Computed values

| Compound | Space group | System | Method | Result | observed |
|---|---|---|---|---|---|
| orthorhombic Ti2SiGe3 | C222, orthorhombic | - | revTPSS | N(E) within ~0.4 eV of EF 0.358 states/eV per atom | - |
| hexagonal TaW3C2 | P63/mmc, hexagonal | - | DFT-r2SCAN | N(E) within ~0.4 eV of EF 0.610 states/eV per atom | - |
| CrFe2 | Fmmm | +1% biaxial strain in the (001) plane | DFT-PBEsol | N(E) within ~0.4 eV of EF 0.989 states/eV per atom; largest atomic spin magnetic moment 2.006 μB; energy relative to the unstrained structure 3.001 meV/atom; average in-plane stress (σxx + σyy)/2 (tensile > 0) 4.340 GPa | - |
| orthorhombic TaMo3S8 | Pmm2, orthorhombic | -2.4% strain along the [001] axis, no transverse cell relaxation | DFT-PBE | N(E) within ~0.4 eV of EF 0.230 states/eV per atom | - |
| monoclinic TaNb5C2N4 | C2/m, monoclinic | - | WC | N(E) within ~0.4 eV of EF 0.361 states/eV per atom | - |
| hexagonal Hf3Al3C5 | P63/mmc, hexagonal | under 5 GPa pressure | DFT-PBEsol | N(E) within ~0.4 eV of EF 0.081 states/eV per atom | - |
| monoclinic RuCoPt2Si8 | P2/m, monoclinic | under 2.5 GPa pressure | DFT-PBE | N(E) within ~0.4 eV of EF 0.287 states/eV per atom | - |
| orthorhombic W2MoReS8 | Pmm2, orthorhombic | - | rev-vdW-DF2 | N(E) within ~0.4 eV of EF 0.245 states/eV per atom | - |
| tetragonal VNbO4 | P-421m, tetragonal | - | DFT-PBE | N(E) within ~0.4 eV of EF 0.382 states/eV per atom; electron spin polarization in an energy window around EF 90.58 %; largest atomic spin magnetic moment 1.651 μB | - |
| VO2(R) | - | moments aligned ferromagnetically | DFT-PBEsol | N(E) within ~0.4 eV of EF 0.538 states/eV per atom; electron spin polarization in an energy window around EF 71.36 %; largest atomic spin magnetic moment 1.015 μB | - |
| tetragonal Tl2Ba2CuO6 | I4/mmm, tetragonal | +4.5% [110] uniaxial strain | DFT-PBE | N(E) within ~0.4 eV of EF 0.116 states/eV per atom; energy relative to the unstrained structure 8.913 meV/atom; uniaxial stress (tension positive) 3.802 GPa | - |
| tetragonal CoNi4Si10 | I4/m, tetragonal | [001]–[100] shear strain: +1.5% | rSCAN | N(E) within ~0.4 eV of EF 0.201 states/eV per atom | - |
| trigonal Hf5NbC3N3 | P3m1, trigonal | - | PW91+SOC | N(E) within ~0.4 eV of EF 0.260 states/eV per atom | - |
| rhombohedral NbTiAl10 | R-3, rhombohedral | - | TPSS | N(E) within ~0.4 eV of EF 0.469 states/eV per atom | - |
| hexagonal TiMoN2 | P-6, hexagonal | (0001)-plane biaxial strain: +4.5% | DFT-PBEsol | N(E) within ~0.4 eV of EF 0.208 states/eV per atom; energy relative to the unstrained structure 79.15 meV/atom; average in-plane stress (σxx + σyy)/2 (tensile > 0) 25.93 GPa | - |
| L12 Fe3Ga | Pm-3m, cubic | moments aligned ferromagnetically | DFT-r2SCAN | N(E) within ~0.4 eV of EF 0.456 states/eV per atom; electron spin polarization in an energy window around EF -41.80 %; largest atomic spin magnetic moment 2.586 μB | Fe3Ga (Fm-3m): ordered moment = 1.5 μB (for Fe, 298 K, site A) |